First-principles data

[HSE12s+SOC] Hg3STe2 (P3m1) (remark: doubtful: the k-points may have missed a band edge, or a crossing of bands): theoretical minimum direct energy gap = 0.355 eV
[HSE06] Cs5F4Br (C2/m): theoretical minimum direct energy gap = 5.388 eV